- SiF3N(CH3)2/CoSi(100) with mixed Co/Si termination: r2SCAN+rVV10//rev-vdW-DF2 (remark: the same calculation in rev-vdW-DF2 missed its lab check; the slab's lower magnetic state isn't used) surface binding energy of the adsorbate, E_b (negative if bound) -1.10 eV, formation energy relative to CH4(g), NH3(g), SiH4(g), HF(g) and H2(g) -3.75 eV
- a-InGaZnO4 at a low density of 4.75 g/cm³, O atom (neighbours Ga at 1.87 Å (which has 4 O), Ga at 2.03 Å (4 O), In at 2.21 Å (5 O), In at 2.28 Å (5 O); 2.63 Å from the defect) at interstitial H (charge -1; as H on metal; nearest metals Ga at 1.6 Å, In at 2.6 Å, Zn at 2.7 Å, In at 3.4 Å and Ga at 3.6 Å): r2SCAN ΔSCF (remark: not checked against measurements; a learned potential made the glass; usually not the lowest form at this charge; without the cell's charged background, about 0.2 eV higher per unit of positive charge) O 1s XPS binding energy shift vs. the mean over O atoms in the defect-free film 0.33 eV
- Si_db + H (site back-bonded to three Si) near the interface of an Al2O3 film on a Si(001) substrate, 0.6 Å deep in Si, interface 2, bottom Si(001)/Al2O3 interface: HISS (remark: one site in one model; a lower structure may be missing; the same calculation in HSE06 missed its lab check) energy gain on capture of a free H atom (positive if bound) without change of the charge state 0 3.53 eV, E_b vs. free H atom (E_F = E_V of Si, positive if bound) 3.40 eV, binding energy relative to an isolated H atom with the Fermi level at Si midgap (positive = bound) 3.53 eV, energy gained on binding a free hydrogen atom when the Fermi level lies at the conduction band minimum of silicon 3.23 eV
- gas-phase reaction Hf(CH3)2Cp2 + cyclo[NHSiH2NHSiH2] → Hf(cyclo[NSiH2NHSiH2])(CH3)2Cp + CpH, second reactant: a molecular model of a silazane ring of two Si; surface modeled: silicon nitride: PBE0-D3(BJ)//ωB97X-D3(BJ) (remark: not checked against measurements; a structure keeps a stray imaginary mode) enthalpy of reaction at 298 K 56.8 kJ/mol
- tetragonal TiAl3 (titanium trialuminide) (I4/mmm, No. 139), vacancy-mediated Zn diffusion, substituting for Al, as a complex with a vacant Al site: r2SCAN (remark: not checked against measurements; the host rearranges differently round the pair and the lone vacancy) binding energy of the solute–vacancy pair (positive values mean binding) 0.16 eV
- cubic Al3Sc (scandium trialuminide) (Pm-3m, No. 221), Ru replacing Al at the coherent twin interface with (111) twin plane, mirror-related twin domains: RPBE on rescaled r2SCAN geometries (VASP) (remark: not checked against measurements) segregation energy at the site closest to the fault plane (negative = bound) -0.189 eV
- TiO2 (anatase, 8 f.u.) with Ti partially replaced by 2 Y and 1 Mo, lowest-energy config. found, stress σ = 0, s.g. P1: r2SCAN+rVV10 (remark: not checked against measurements; the anatase cell is partly reconstructed) average Ti bond length 1.927 Å, shortest Ti–ligand distance 1.840 Å, effective coordination number of Ti 5.5, largest deviation of Ti from its ideal lattice site 0.78 Å, average Y bond length 2.297 Å, shortest Y–ligand distance 2.175 Å
- rutile-phase TiO2 containing 2 Sc in place of Ti and 1 vacant O site per 8 formula units, most stable configuration found, pseudomorphic (110) film on MoO2, Cm symmetry, parent rutile axes a ≤ b, monodomain, 0 K, fixed strain: r2SCAN+rVV10 with PBEsol's Born charges and ε∞ (remark: this method missed its lab check; for one orientation of the dopants; undoped rutile TiO2 comes out much too soft) effective dielectric constant perpendicular to the film plane over a ±1 MV/cm field range 10.4, polarisation response to a 1 MV/cm field normal to the film, in the less polarisable sense 0.83 μC/cm2, ESD (1 MV/cm, field normal to film, stiffer sense) 0.41 J/cm³
- amorphous InGaO_x (In/Ga = 1/1), O atom (bonded to 1 In and 2 Ga; 3.20 Å from the defect) at an O vacancy (charge 0; the missing O was bonded to 1 In and 2 Ga; nearest metals Ga at 1.6 Å, In at 2.2 Å, Ga at 3.1 Å, Ga at 3.7 Å and In at 3.8 Å): r2SCAN (remark: not checked against measurements; a learned potential made the glass; with the core hole its sign may differ) initial-state oxygen 1s core-electron binding energy minus its mean value in the film without defects -0.01 eV, initial-state O 1s core-level binding energy shift relative to the same atom in the defect-free structure 0.01 eV
- α-gallium mononitride, Ga vacancy, charge 0, spin 3/2, about C3v symmetry, nucleus: Ga with 4 N at 1.92 to 1.95 Å, 1.92 Å from the atom with the most spin, mean of 3 alike: r2SCAN on HSE06 geometries ⁶⁹Ga quadrupolar coupling constant C_Q -6.99 MHz, site spin magnetisation (Voronoi-cell integration) -0.004 electrons
- amorphous SiO2 with 4.1 OH groups per square nanometer, reaction O-H* + Si(nPr)(OMe)3 → O-Si(OMe)3* + C3H8 (first ligand exchange), lateral cell area of 1.45 nm²: r2SCAN+rVV10 (remark: one patch of a glass that a learned potential made) r(Si-O), bond formed, in the product geometry 1.61 Å
- Ag at the [1-10]-tilt Σ11 (113) symmetric grain boundary in fcc Ir, segregant areal density 1.17 nm^-2: PBEsol (remark: the same calculation in r2SCAN missed its lab check) energy change on moving the solute from its most stable bulk Ir site to the most stable segregation site (negative if bound) -0.43 eV
- La in place of Zr paired with a vacancy of O at the 180° domain wall on (010) in polar orthorhombic (Pca21) ZrO2, with the tetragonal pattern reversed and the polar layers in register, which is locally Pbca, charge +1, defect at (0, 0, 0) and (-0.25, -0.25, -0.25) of the non-polar parent's cell, 3-fold O site, one defect per 54 Å² of wall: HSE06 on r2SCAN+rVV10 geometries (remark: not checked against measurements; the defect changes its form as the wall passes; a layer can be half reversed, so the wall's places are only nominal; uncorrected for its images' field, which can attract the wall) defect binding energy at the domain wall, where positive values favor binding -0.019 eV
- excess carbon atom in a-Ru50Ta50, in one cell, at the most stable site, with nearby atoms Ru 2.10, Ta 2.14, Ta 2.15, Ru 2.17, Ta 2.17, Ta 2.21 Å away, without zero-point energy: r2SCAN (remark: not checked against measurements; a learned potential made the glass) solution energy at the most stable site (per atom, from diamond) -1.01 eV
- h-boron nitride (P6_3/mmc, No. 194), B-site Sb, chemical potentials referenced to the elemental phases: HSE06 (remark: not checked against measurements) formation energy for E_F in the middle of the band gap 6.87 eV, favoured charge state with the Fermi energy at the middle of the band gap 0.00 e, defect formation energy ΔH_D,q (q = +2, E_F = E_V) 5.78 eV, defect formation energy ΔH_D,q (q = +1, E_F = E_V) 6.17 eV, defect formation energy ΔH_D,q (q = 0, E_F = E_V) 6.87 eV, defect formation energy ΔH_D,q (q = -2, E_F = E_V) 16.75 eV
- NH2/NH-terminated amorphous Si3N4 (4.3 NH2/nm², 4.3 NH/nm²), reaction [C2H3O2]* + Ru(dmbd)(CO)3 → [C2H3O2]Ru(dmbd)(CO)2* + CO (Ru(dmbd)(CO)3 = tricarbonyl(2,3-dimethylbutadiene)ruthenium) at a full inhibitor layer of acetic acid (bound by AcOH + NH2* → C2H3O2* + NH3; 4.3 per nm²), less one molecule per cell,, 1.16 nm² surface unit cell, gas-phase pressure of 10 Pa: transition-state theory on rev-vdW-DF2//r2SCAN+rVV10 (remark: not checked against measurements; an unconfirmed saddle; its edge-sharing tetrahedra may be unusually reactive; one patch of a glass that a learned potential made; the slab has a lower form; with estimated vibrations) log10 k_fwd (k_fwd in s⁻¹, adsorbed reactant) at 250 °C -6.0